compound; system; theory; remark; result
interstitial N at the coincidence interface of Al-terminated θ-CuAl2(001) with two sheets of graphene; most stable interstitial site, one solute atom per 1.08 nm², matched at 3:20 surface cells, rotated by 15°, graphene strained by 3.5% and -0.4%; r2SCAN+rVV10; "not checked against measurements; an idealized interface, with no sites tried inside the graphene"; energy change on segregation from an interstitial site in bulk CuAl2 (negative if energetically favourable) 0.09 eV
interstitial F at the metastable form of the coincidence interface of Al-terminated θ-CuAl2(001) with N-terminated WC-type TaN(0001); areal solute density 1/1.08 nm⁻², commensurate 3:15 surface cells, θ = 15°, ε(TaN) = 0.1%, -3.7%; DFT (PBEsol); "not checked against measurements; an idealized interface, with no sites tried inside the TaN; the clean interface may be only metastable; a lower structure may exist"; interstitial segregation energy from bulk CuAl2 at the lowest-energy segregation site (negative if exothermic) -0.88 eV